Calculations on MgCa₄TeS₄ (space group Immm) with SCAN (remark: doubtful: it includes the strain energy of another functional's geometry) yield a Ca₄MgS₅–Ca₄MgTe₅ mixing energy (Immm endmembers as reference) of 49.03 meV atom⁻¹.

With SevenNet-0 (machine-learned potential), we obtain for MgCa₄Te₄S (space group Immm) (remark: doubtful: the cell and its end members may not have kept one structure) a Ca₄MgS₅–Ca₄MgTe₅ mixing energy (Immm endmembers as reference) of 31.35 meV atom⁻¹.